Computed values

Calculations on MgIrF₆ in P312 with DFT-r2SCAN yield an elastic tensor component C11 of 101 GPa, an elastic tensor component C12 of 46.5 GPa, an elastic tensor component C13 of 56.2 GPa, an elastic tensor component C33 of 125 GPa, an elastic tensor component C44 of 50.8 GPa and an elastic tensor component C15 of 2.5 GPa.
Calculations on C₃H₁₉NNa₂O₁₂P₂ in P-1 with r2SCAN+rVV10 yield an elastic tensor component C11 of 64.3 GPa, an elastic tensor component C12 of 20.4 GPa, an elastic tensor component C13 of 20.6 GPa, an elastic tensor component C22 of 63.9 GPa, an elastic tensor component C23 of 28.9 GPa and an elastic tensor component C33 of 61.1 GPa.